Within r²SCAN, Mg5Sc [Cmmm] is found to have an E_f of -0.01 eV atom⁻¹.
MnZrGe [Pnma] (transition: Néel) was studied in r2SCAN disordered spins, where its mean-field Néel temperature T_N from disordered spin configurations equals 1062 K.
Within r²SCAN, Mg3Y6O2N2Se6F2(1-22) [P-1] (remark: on (1−22), O next to Y, H to N and Y) is found to have a r²SCAN barrier height ΔE‡ for dissociating adsorbed H2O of 0.04 eV and a H2O dissociation TS energy (r2SCAN) of -0.91 eV.
Within r²SCAN, GdHf6TaO16 [P1] is found to have a ρ_calc of 9.77 g/cc, a formation energy with respect to competing phases of 41 meV atom⁻¹ and a cohesive energy of 7.67 eV atom⁻¹.
Within r²SCAN, CuHf3N3Se2 [R-3m] is found to have a mean atomic volume of 15.0 Å³/atom.
Within r²SCAN, In2CuPSe2 [I-4m2] is found to have an ion-clamped dielectric constant (r²SCAN) of 11.96.
Within r2SCAN+rVV10, GaPdBa2SiP [Pmm2] is found to have a modulus of rigidity of 37 GPa and an E of 93 GPa.
When BN (P63/mmc) is measured, the band gap is 6.0 eV (hexagonal). Within r²SCAN, BN [P6_3/mmc] is found to have a calculated band gap of 4.86 eV.